First-principles data

HSE06 + transition-state theory with a kT/h prefactor predicts that an In DB (neighbors: 2 P, 1 O) near the Al$_{2}$O$_{3}$/InP(001) interface (In-terminated InP) (0.4 Å into the InP from interface 2, the lower cation-terminated (001) face of InP against Al2O3, total charge 0, reaction: In-H → H in one of that atom's back bonds) (remark: one path at one site in one model; the bonds that change differ from those named; the products have a lower arrangement; not checked against measurements) has a log10 k$_{r}$ (s⁻¹, ZPE-corrected, T = 125 °C) of 3.0 and a log10 k$_{r}$ (s⁻¹, ZPE-corrected, T = 400 °C) of 7.3.

r²SCAN+rVV10 + transition-state theory with a kT/h prefactor predicts that a near-interface Si dangling bond with three O back-bonds at SiO$_{2}$/Si(110) (4.3 Å into the amorphous SiO2 from interface 2, total charge 0, reaction: Si-H + H2O → Si-OH + H2) (remark: one path at one site in one model; may include a change elsewhere in the stack; not checked against measurements) has a log10 k$_{r}$ (s⁻¹, ZPE-corrected, T = 125 °C) of -14.4 and a log10 k$_{r}$ (s⁻¹, ZPE-corrected, T = 400 °C) of -3.0.

HISS + transition-state theory with a kT/h prefactor predicts that a regular Si–O bond in the interfacial region of SiO$_{2}$ on 4H-SiC(11-20) (0.2 Å into the 4H-SiC from interface 1, total charge 0, reaction: Si-O + H2O → Si-OH + H-O) (remark: one path at one site in one model; may include a change elsewhere in the stack; the products have a lower arrangement; not checked against measurements) has a log10 k$_{r}$ (s⁻¹, ZPE-corrected, T = 125 °C) of -4.7 and a log10 k$_{r}$ (s⁻¹, ZPE-corrected, T = 400 °C) of 2.7.

r²SCAN+rVV10 + transition-state theory with a kT/h prefactor gives a Ge dangling bond backed by two Si and one Ge near the interface of SiO$_{2}$ on relaxed Si$_{0.25}$Ge$_{0.75}$(001) (0.9 Å into the Si0.25Ge0.75 from interface 1, total charge 0, reaction: Ge• + HF → Ge-F + H) (remark: one path at one site in one model; the released atom ends up bonded, not free; an end point may not be fully relaxed; the products have a lower arrangement; not checked against measurements) a log10 k$_{r}$ (s⁻¹, ZPE-corrected, T = 125 °C) of 2.5 and a log10 k$_{r}$ (s⁻¹, ZPE-corrected, T = 400 °C) of 7.0.

r²SCAN + transition-state theory with a kT/h prefactor gives near-interface V_O, SiO$_{2}$ on Si-strained Si$_{0.5}$Ge$_{0.5}$(001) (0.9 Å into the Si0.5Ge0.5 from interface 1, total charge 0, reaction: Si-Si + H2O → Si-OH + H-Si) (remark: one path at one site in one model; the bonds that change differ from those named; not checked against measurements) a log10 k$_{r}$ (s⁻¹, ZPE-corrected, T = 125 °C) of -7.0 and a log10 k$_{r}$ (s⁻¹, ZPE-corrected, T = 400 °C) of 1.4.

r²SCAN + transition-state theory with a kT/h prefactor predicts that oxygen vacancy near the GeO$_{2}$/Ge(001) interface (1.9 Å into the amorphous GeO2 from interface 1, total charge 0, reaction: Ge-Ge + H2O → Ge-OH + H-Ge) (remark: one path at one site in one model; may include a change elsewhere in the stack; the products have a lower arrangement; not checked against measurements) has a log10 k$_{r}$ (s⁻¹, ZPE-corrected, T = 125 °C) of -0.1 and a log10 k$_{r}$ (s⁻¹, ZPE-corrected, T = 400 °C) of 5.4.

HSE06 + transition-state theory with a kT/h prefactor gives near-interface V_O, SiO$_{2}$ on Si-strained Si$_{0.75}$Ge$_{0.25}$(001) (2.0 Å into the amorphous SiO2 from interface 1, total charge +1, reaction: among the atoms of Si-H-Si, a step that breaks Si-H and forms Si-Si and O-H) (remark: one path at one site in one model; a more direct path may be much lower; the products have a lower arrangement; not checked against measurements) a log10 k$_{r}$ (s⁻¹, ZPE-corrected, T = 125 °C) of -7.1 and a log10 k$_{r}$ (s⁻¹, ZPE-corrected, T = 400 °C) of 1.3.

HSE06 + transition-state theory with a kT/h prefactor gives an O vacancy near the interface of a HfO$_{2}$ and SiO$_{2}$ bilayer on Si(110), HfO$_{2}$ outermost (2.0 Å into the amorphous SiO2 from interface 3, the second interface of SiO2 with HfO2, total charge +1, reaction: H in the O vacancy → the vacancy + H on a nearby anion) (remark: one path at one site in one model; the products have a lower arrangement; not checked against measurements) a log10 k$_{r}$ (s⁻¹, ZPE-corrected, T = 125 °C) of 9.0 and a log10 k$_{r}$ (s⁻¹, ZPE-corrected, T = 400 °C) of 10.8.